First-principles data

With r2SCAN+SOC, we obtain for a neutral antimony-site vacancy (VSb) (4-fold site) in cerium palladium antimonide CePdSb2 in P4/nmm (32-atom simulation cell) (remark: doubtful: the average over energy may be far from the value at the Fermi level itself, and can even change the other way) an electronic density of states near the Fermi level (within about 0.4 eV) of 1.786 states/eV per atom.

With HISS, we obtain for NiBi2F8 in C2/m (remark: not the ground state; doubtful) a hole effective mass mh* harmonically averaged over directions of 4.246 m₀.

With DFT-HSE06, we obtain for the strontium nickel aluminum germanide Sr2Ni4AlGe3 in P-4m2 an electronic density of states near the Fermi level (within about 0.4 eV) of 0.508 states/eV per atom.

Calculations on the sodium erbium chloride Na3ErCl6 in P21/c with HISS yield a magnetic moment of 0.30 μB/atom.

Calculations on Ba4HfSn2RuO12 in R-3m with DFT-r2SCAN (remark: doubtful) yield a conduction-band effective mass of 4.56 m₀.

Calculations on a neutral tellurium-site vacancy (VTe) (next to 3 Ni and 1 Ti) in titanium nickel telluride TiNi2Te3 in P21/m (24 atoms per supercell, pure elements as reference) with DFT (LDA) (remark: doubtful: it includes the strain energy of another functional's geometry) yield an energy of formation of 3.01 eV.

With DFT-PBEsol, we obtain for iron substituting for cobalt (FeCo) in intermetallic CoPt3 in I4/mmm (on 1 of 8 sublattice sites) a ΔE_sub of -0.42 eV.

Calculations on the Sc6GeS5 (010) surface in C2/m (16.5 Å thin film) with DFT-r2SCAN yield a vacuum work function of 2.87 eV.

With r2SCAN+SOC, we obtain for the intermetallic Mg2Y3Sc (101) surface in P4/mmm (7.0 Å thin film) (remark: doubtful: the cells may differ in a second way, such as a distortion that only some of them made, so their differences needn't come from the stated change) a vacuum work function of 3.21 eV.

With DFT-r2SCAN, we obtain for magnesium substituting for zinc (MgZn) (site 2 of 2) in intermetallic Pd12Zn3Bi in P4/mmm (on 1 of 6 sublattice sites) a lattice parameter a of 3.987 Å, a c-axis length of 15.38 Å, an average distance from the dopant site to its 12 nearest neighbors of 2.784 Å and a ΔV_atom/V_atom of 0.516 %.

Calculations on the francium silver fluoride FrAgF5 in C2/m with DFT-PBEsol yield an electronic density of states near the Fermi level (within about 0.2 eV) of 0.078 states/eV per atom, a Voigt–Reuss–Hill shear modulus of 8.02 GPa, an E_Hill of 21.31 GPa, a νH of 0.328, a longitudinal wave velocity of the polycrystalline aggregate of 2.402 km s⁻¹ and a transverse elastic wave velocity in the polycrystal of 1.215 km s⁻¹.

Calculations on the cesium protactinium fluoride Cs2PaF7 in C2/c with DFT-HSE06 yield a ΔEf of -3.65 eV/atom.

Calculations on TaMoS3Se in R3m with HSE06+D3(BJ) yield an electronic density of states near the Fermi level (within about 0.4 eV) of 0.306 states/eV per atom.

With DFT-PBEsol, we obtain for a neutral Rb vacancy in CsRbK2OI2 in I4mm (35-atom cell) a total magnetization of the cell of 1 μB and a largest local spin magnetic moment μ_spin of 0.337 μB.

With BEEF-vdW, we obtain for intermetallic Nb10PtAu in P-1 (remark: doubtful: it includes the strain energy of another functional's geometry) a ΔEf of -0.12 eV/atom.

With PET-OMat-S (machine-learned potential), we obtain for the yttrium cobalt aluminum carbide YCo2AlC in Cmcm a lowest zone-center optical phonon frequency (negative if imaginary) of 125.0 1/cm.